First-principles data

According to ωB97M-V//ωB97X-D3(BJ), gaseous Mo(OMe)3 (name: trimethoxomolybdenum) has an electronic energy of the doublet relative to the quartet of 0.37 eV.
According to ωB97M-V//ωB97X-D3(BJ), gaseous Nb(NtBu)(OH)⁻ (quartet, anion of: (tert-butylimido)(hydroxo)niobium) (remark: the doublet is spin-contaminated, so the true gap may differ much; a ground state's spin is unsure) has an electronic energy of the doublet relative to the quartet of -0.01 eV.
According to B2GP-PLYP-D3(BJ)//ωB97X-D3(BJ), gaseous W(CO)2(N2)⁺ (quartet, cation of: dicarbonyl(dinitrogen)tungsten) has an electronic energy of the doublet relative to the quartet of 0.03 eV.
At the B2GP-PLYP-D3(BJ)//ωB97X-D3(BJ) level, gaseous W(CO)2(NH3)⁺ (quartet, cation of: amminedicarbonyltungsten) shows an electronic energy of the doublet relative to the quartet of 0.11 eV.
According to ωB97M-V//ωB97X-D3(BJ), gaseous NbO(OH)⁻ (quartet, anion of: hydroxooxoniobium) (remark: the doublet is spin-contaminated, so the true gap may differ much; a ground state's spin is unsure) has an electronic energy of the doublet relative to the quartet of 0.08 eV.
At the r²SCAN-D4//ωB97X-D3(BJ) level, gaseous Mo(Me-amd)2⁺ (quartet, cation of: bis(N,N'-dimethylacetamidinato)molybdenum) (remark: the doublet is spin-contaminated, so the true gap may differ much) shows an electronic energy of the doublet relative to the quartet of 0.34 eV.
At the r²SCAN-D4//ωB97X-D3(BJ) level, gaseous RuBr2(CO)⁺ (quartet, cation of: dibromo(carbonyl)ruthenium) (remark: a ground state's spin is unsure) shows an electronic energy of the doublet relative to the quartet of 0.14 eV.
According to PBE0-D3(BJ)//ωB97X-D3(BJ), gaseous WCl2(NH2) (name: amidodichlorotungsten) (remark: the doublet is spin-contaminated, so the true gap may differ much) has an electronic energy of the doublet relative to the quartet of 0.51 eV.
According to PBE0-D3(BJ)//ωB97X-D3(BJ), gaseous WSCl (name: chlorosulfidotungsten) (remark: the doublet is spin-contaminated, so the true gap may differ much) has an electronic energy of the doublet relative to the quartet of 0.56 eV.
According to B2GP-PLYP-D3(BJ)//ωB97X-D3(BJ), gaseous Ti(NMe2) (name: (dimethylamido)titanium) (remark: the doublet is spin-contaminated, so the true gap may differ much; a ground state's spin is unsure) has an electronic energy of the doublet relative to the quartet of 0.33 eV.
At the r²SCAN-D4//ωB97X-D3(BJ) level, gaseous CoH(CO)⁺ (quartet, cation of: carbonylhydridocobalt) (remark: a ground state's spin is unsure) shows an electronic energy of the doublet relative to the quartet of -0.13 eV.
At the B2GP-PLYP-D3(BJ)//ωB97X-D3(BJ) level, gaseous Fe(PF3)2⁻ (quartet, anion of: bis(trifluorophosphine)iron) (remark: the doublet is spin-contaminated, so the true gap may differ much; spin-contaminated) shows an electronic energy of the doublet relative to the quartet of 0.29 eV.
According to PBE0-D3(BJ)//ωB97X-D3(BJ), gaseous WF2⁻ (quartet, anion of: tungsten difluoride) (remark: the doublet is spin-contaminated, so the true gap may differ much; a ground state's spin is unsure) has an electronic energy of the doublet relative to the quartet of 0.20 eV.
At the r²SCAN-D4//ωB97X-D3(BJ) level, gaseous NiCl(OH)⁺ (quartet, cation of: chloro(hydroxo)nickel) (remark: the doublet is spin-contaminated, so the true gap may differ much) shows an electronic energy of the doublet relative to the quartet of 0.45 eV.
At the ωB97M-V//ωB97X-D3(BJ) level, gaseous MoHCl3⁻ (quartet, anion of: trichlorohydridomolybdenum) (remark: the doublet is spin-contaminated, so the true gap may differ much) shows an electronic energy of the doublet relative to the quartet of 0.49 eV.
According to B2GP-PLYP-D3(BJ)//ωB97X-D3(BJ), gaseous Hf(MeCp)2⁻ (quartet, anion of: bis(methylcyclopentadienyl)hafnium) (remark: more diffuse functions might bind the anion more) has an electronic energy of the doublet relative to the quartet of 0.06 eV.
At the ωB97M-V//ωB97X-D3(BJ) level, gaseous MoS2⁻ (quartet, anion of: molybdenum disulfide) (remark: the doublet is spin-contaminated, so the true gap may differ much) shows an electronic energy of the doublet relative to the quartet of 0.57 eV.